Simulation summary

RPBE//r²SCAN+rVV10 gives the etch step (*O)3Si(CH3) + HCl(g) → (*O)3SiCl + CH4(g) (HCl replacing CH3) on a-SiO2 with Si-CH3 species at an areal density of 4.1 nm⁻² (four-coordinate Si site, Si-O = 1.62/1.64/1.67 Å and Si-C = 1.85 Å in the initial state, 1.85 Å bond dissociates, 1.45 nm² periodic cell) (remark: r2SCAN+rVV10 missed its lab check on barriers; may include the release of crowding strain; one patch of a glass that a learned potential made; one site of one small amorphous model) an activation barrier (from the adsorbed state) of 2.05 eV, a transition-state energy (relative to the separated reactants) of 2.02 eV and a reverse barrier (from the adsorbed products) of 2.95 eV.
HSE06-D3(BJ)//r²SCAN+rVV10 predicts that the reaction AsH2C(CH3)3(g) → AsHC(CH3)3* + H* (dissociative adsorption) at two neighbouring atoms of a step's edge (bare Si and bare Si) on H-covered Si(001)-(2×1) with unrebonded SB step edges, apart from the reacting sites (in-plane supercell area 4.73 nm²) (remark: r2SCAN+rVV10 missed its lab check on barriers; a spin crossing wasn't calculated) has an activation barrier (from the adsorbed state) of 0.12 eV, a transition-state energy (relative to the separated reactants) of -1.30 eV and a reverse barrier (from an intermediate) of 1.55 eV.